| Formula | Symmetry | System | Theory | Remark | Substitution energy [eV] |
|---|---|---|---|---|---|
| NiAgCu2In8 | C222 | Cd(Cu) defect (next to 8 In and 2 Ni), 1 in every 6 substituted | r2SCAN meta-GGA | - | 0.47 |
| cubic STO | Pm-3m | Mn(Ti) defect, 1 in every 8 substituted | r2SCAN meta-GGA | - | 4.21 |
| Ta3Al2C | P4132 | O(C) defect, 1 in every 4 substituted | MACE-MPA-0 (machine-learned potential) | - | -1.27 |
| Pb2OClI | C2/m | S(O) defect, 1 in every 6 substituted | DFT-LDA | doubtful: it includes the strain energy of another functional's geometry | 1.88 |
| ZrWCoSi2 | I-4m2 | Nb(W) defect, 1 in every 5 substituted | HSE06 hybrid DFT | doubtful: it includes the strain energy of another functional's geometry | -0.78 |
| Ca2Au3Zn4Sn | C222 | Pd(Au) defect (8-fold site), 1 in every 9 substituted | r2SCAN+rVV10 | - | -0.44 |
| AgAlS2 (silver aluminium sulfide) | P3m1 | Sn(Al) defect, 1 in every 9 substituted | AM05 | doubtful: it includes the strain energy of another functional's geometry | 2.36 |
| Ta2WMoS8 | P3m1 | vanadium dopant on a tantalum site (site 1 of 2), 1 in every 6 substituted | rVV10 | doubtful: the cells may be in different spin or electronic states, so their differences needn't come from the stated change | 0.38 |
| Cs4AuHCl2 | P2/m | Se(Cl) defect (site 1 of 2), 1 in every 8 substituted | MACE-MPA-0 (machine-learned potential) | - | 1.58 |
| Au4Ga3Sb3 | P3m1 | Zn(Au) defect (site 3 of 4), 1 in every 12 substituted | r2SCAN meta-GGA | - | 0.59 |
| ZnWO4 (zinc tungstate) | P2/c | Zr(W) defect, 1 in every 8 substituted | HSE06 hybrid DFT | doubtful: it includes the strain energy of another functional's geometry | 2.17 |
| Be2SSe | I-42d | As(S) defect, 1 in every 8 substituted | DFT (PBEsol) | - | 3.00 |